dication [Ga(NO3)(H2O)5]²⁺ in water, octahedral, singlet, ligand bound by 1 O; ligand, in any protonation state: nitrate; ωB97M-V/SMD//B3LYP-D4 with no outer waters; Ga–O(ligand) Wiberg bond index: 0.44; minimum Ga–water Wiberg bond order: 0.39; greatest Ga–Ow Wiberg index among the water ligands: 0.42